Simulation summary

With r2SCAN, we obtain for Mg3Cu2In (space group P4/mmm, tetragonal) (at the lattice parameters of Mg3Pd2In) a mean density of states in a window of roughly ±0.2 eV centred on E_F of 0.293 states/eV per atom, an intraband plasma frequency ω_p (isotropic average) of 7.948 eV, a basal-plane Drude plasma energy ħω_p of 8.128 eV, an ω_p ∥ c of 7.575 eV, a (ρλ)_avg over directions of 9.660 10⁻¹⁶ Ω m² and an in-plane ρλ product of 9.395 10⁻¹⁶ Ω m². With PBEsol, we obtain for AlIn3Te4 (space group Pm-3m, cubic) a bulk modulus B of 53 GPa. With r2SCAN0, we obtain for MgCd5Te6 (space group R3, rhombohedral) a calculated band gap of 2.8 eV. Calculations on Ni4Sn5Ge3 (space group P-43m) with PBEsol yield an atomic volume of 18 A^3/atom. Calculations on Fe3Sn (space group Immm) with PBEsol yield an a of 4.181 Å, a b of 4.182 Å, a c-axis length of 5.917 Å, a D_calc of 9.188 g/cm³, an average nearest-neighbor distance of 2.561 Å and an average bond length from Sn to its 8 closest atoms of 2.561 Å. Calculations on ZrAuAl (space group F-43m, cubic) (under biaxial strain of +2% in the (001) plane) with r2SCAN yield a D_calc of 8.239 g/cm³, an average nearest-neighbor distance of 2.744 Å, a shortest Au–neighbor distance in the first coordination shell of 2.744 Å, a longest Au bond length in the first coordination shell of 2.744 Å and a strain perpendicular to the (001) plane of -1.859 %. Calculations on Pb2CGe (space group Fmm2, orthorhombic) with BEEF-vdW yield an atomic volume of 29 A^3/atom. With PBEsol, we obtain for CdZn4Se4Te (space group Cm, monoclinic) an E_form of -0.6 eV per atom. With PBEsol+DMFT, we obtain for MnPd (space group P4/mmm, tetragonal) a max. long-lived d moment (PM state) of 3.911 Bohr magnetons and a largest unscreened (instantaneous) d-shell local moment of 3.998 Bohr magnetons. With WC, we obtain for NbTiC2 (space group P4/mmm, tetragonal) an atomic volume of 11 A^3/atom. With PBEsol, we obtain for GaSeS (space group Pmna) (remark: doubtful: it relaxed to a cell whose proportions differ from the given one's by over 8%) an E_form of -0.5 eV per atom. With LDA, we obtain for solid hydrogen peroxide (HO) (under 8 GPa) (remark: without LO-TO splitting) a highest phonon wavenumber at q = 0 (without LO–TO splitting) of 2615 1/cm. Calculations on Hf2TiAu9 (space group P-3m1) with r2SCAN yield a total magnetic moment per atom of 0.2 μ_B/atom. With HSE06, we obtain for BaMnGa2Ge (space group P4/mmm) (-1.2% biaxial strain in the (100) plane) a lowest zone-center optical phonon frequency (negative if imaginary) of 108.3 1/cm. Calculations on TiZrC2 (space group R-3m, rhombohedral) with MACE-MPA-0 (machine-learned potential) yield an atomic volume of 12 A^3/atom. With HSE06, we obtain for NaInZrF6 (space group P312, trigonal) (remark: doubtful) an electron effective mass of 1.00 m0.